Simulation summary

Calculations on selenium at the coincidence-lattice interface between the (111) face of Cu and the (0001) face of Ru (one solute atom per 0.72 nm², matched at 13:12 surface cells, rotated by 16.1°, Ru strained by -2.7% and -2.7%) with PBEsol (remark: not checked against measurements; an idealized interface, with no sites tried inside the Ru) yield a segregation energy from a substitutional site in bulk Cu (negative if bound) (most stable site) of -0.44 eV.
With r2SCAN, we obtain for Pd solute at the Σ13 (510)/[001] symmetrical tilt grain boundary of fcc Cu (substituting on the most compressed Cu site, one solute atom per 0.98 nm²) (remark: this method missed its lab check) a segregation energy from a substitutional site in bulk Cu (negative if bound) of 0.44 eV.